DFT results

## YSF in P63mc
PBEsol results
lowest optical phonon at the zone centre (negative if imaginary): 60.56 cm⁻¹
mean electronic relative permittivity: 4.662
long-wavelength refractive index (mean over directions): 2.159
birefringence (extraordinary less ordinary index): 0.072

## Hg2Pb2AsP2Sb in C2
r2SCAN results
lowest optical phonon at the zone centre (negative if imaginary): 25.02 cm⁻¹

## rubidium gold iodide Rb2AuI in P4/mmm
WC results
lowest optical phonon at the zone centre (negative if imaginary): 37.40 cm⁻¹

## InGaS2Se in Cmc2_1, under uniaxial strain of -2.25% in the [010] direction
LDA results
lowest optical phonon at the zone centre (negative if imaginary): 41.19 cm⁻¹

## lithium borocarbide (LiBC) in P-6m2
PET-OMAD-S (machine-learned potential) results
lowest optical phonon at the zone centre (negative if imaginary): 369.0 cm⁻¹

## Lu3SeS2 in P-3m1
PBEsol results
lowest optical phonon at the zone centre (negative if imaginary): 83.42 cm⁻¹
resistivity from phonons at 300 K (in the basal plane): 29.84 μΩ cm
resistivity from phonons at 300 K (along c): 33.52 μΩ cm
electron-phonon coupling constant λ: 0.682
electrons' mean free path at 300 K: 4.201 nm

## HfTiPdCu in P4mm
PET-OMat-S (machine-learned potential) results
lowest optical phonon at the zone centre (negative if imaginary): 114.8 cm⁻¹

## Cd5STe4 in R3m
PBEsol results
lowest optical phonon at the zone centre (negative if imaginary): 20.95 cm⁻¹
mean lattice thermal conductivity at 300 K: 3.526 W/(m K)
lattice thermal conductivity across the c axis at 300 K: 3.611 W/(m K)
mean lattice thermal conductivity at 300 K with a single isotope of each element: 3.567 W/(m K)

## NbSiP in P4/nmm, +3% shear strain between [001] and [110]
HSE06 results
lowest optical phonon at the zone centre (negative if imaginary): 129.3 cm⁻¹

## TaZnGa2 intermetallic in P4/mmm
PET-OMAD-S (machine-learned potential) results
lowest optical phonon at the zone centre (negative if imaginary): 104.7 cm⁻¹

## CaLiScIn intermetallic in F-43m
optB88-vdW results
lowest optical phonon at the zone centre (negative if imaginary): 128.0 cm⁻¹

## Li3Sc3Ag3Al2Ga in Imm2, (001)-plane biaxial strain: +0.5%
PET-MAD-S 1.6 (machine-learned potential) results
lowest optical phonon at the zone centre (negative if imaginary): 54.16 cm⁻¹

## wurtzite gallium mononitride, sheared by +4.5% between the [1-100] and [11-20] axes
HISS results
lowest optical phonon at the zone centre (negative if imaginary): 149.5 cm⁻¹

## titanium gold nitride Ti3AuN in Pm-3m, (001)-plane biaxial strain: +2%
HISS results
remark: doubtful: the cells may be in different spin or electronic states, so their differences needn't come from the stated change
lowest optical phonon at the zone centre (negative if imaginary): 133.8 cm⁻¹

## potassium yttrium bismuth sulfide K2YBiS4 in P2/m
PBEsol results
lowest optical phonon at the zone centre (negative if imaginary): 60.97 cm⁻¹
mean electronic relative permittivity: 6.103
long-wavelength refractive index (mean over directions): 2.470

## Pt2Cu2AsPS4 in Cm
MACE-MPA-0 (machine-learned potential) results
lowest optical phonon at the zone centre (negative if imaginary): 76.86 cm⁻¹

## Fr5CuO2Te in P4/mmm, (110)-plane biaxial strain: -3%
r2SCAN results
lowest optical phonon at the zone centre (negative if imaginary): 25.56 cm⁻¹

## BaSrCa2P2O in I4mm, under uniaxial strain of +1% in the [001] direction
MACE-MPA-0 (machine-learned potential) results
lowest optical phonon at the zone centre (negative if imaginary): 74.97 cm⁻¹

## zinc-blende HgSe in F-43m, +2% biaxial strain in the (110) plane
PBEsol+D3 results
lowest optical phonon at the zone centre (negative if imaginary): 128.2 cm⁻¹

## lanthanum aluminum telluride LaAlTe2 in Pm, under uniaxial strain of -2.4% in the [001] direction
PBEsol results
lowest optical phonon at the zone centre (negative if imaginary): 76.59 cm⁻¹

## rubidium cesium scandium selenide RbCsSc2Se4 in P-6m2, constrained to the RbCsSc2S4 lattice
PBEsol results
lowest optical phonon at the zone centre (negative if imaginary): 55.28 cm⁻¹
mean electronic relative permittivity: 7.464
long-wavelength refractive index (mean over directions): 2.732
birefringence (extraordinary less ordinary index): -0.363

## LiNi7 in Fm-3m
r2SCAN results
lowest optical phonon at the zone centre (negative if imaginary): 144.1 cm⁻¹

## FeCoNi2 in P4/mmm, +2% biaxial strain in the (001) plane, other dimensions held
MACE-MPA-0 (machine-learned potential) results
lowest optical phonon at the zone centre (negative if imaginary): 166.9 cm⁻¹

## In2Al2P3As in R3m
PET-OMAD-S (machine-learned potential) results
lowest optical phonon at the zone centre (negative if imaginary): 38.59 cm⁻¹

## LuCu4In in F-43m
SevenNet-0 (machine-learned potential) results
lowest optical phonon at the zone centre (negative if imaginary): 94.28 cm⁻¹

## TeN2 in Fd-3m, constrained to the WN2 lattice
HSE06 results
lowest optical phonon at the zone centre (negative if imaginary): -232.3 cm⁻¹

## Al4N3P in I-42m
MACE-MPA-0 (machine-learned potential) results
lowest optical phonon at the zone centre (negative if imaginary): 213.3 cm⁻¹

## Ag3NbSe2Te2 in Cmm2
PBEsol results
lowest optical phonon at the zone centre (negative if imaginary): 40.09 cm⁻¹
mean electronic relative permittivity: 7.129
long-wavelength refractive index (mean over directions): 2.670

## scandium palladium copper germanide ScPdCuGe2 in I-4m2
HSE06 results
lowest optical phonon at the zone centre (negative if imaginary): 98.22 cm⁻¹

## nickel palladium carbide Ni3PdC in Pm-3m
HISS results
lowest optical phonon at the zone centre (negative if imaginary): -215.7 cm⁻¹

## magnesium lead tin telluride MgPb2SnTe4 in C2/m, P = 3 GPa
r2SCAN results
lowest optical phonon at the zone centre (negative if imaginary): 46.92 cm⁻¹

## strontium silver copper selenide Sr2AgCuSe4 in C2/m
MACE-MPA-0 (machine-learned potential) results
lowest optical phonon at the zone centre (negative if imaginary): -30.80 cm⁻¹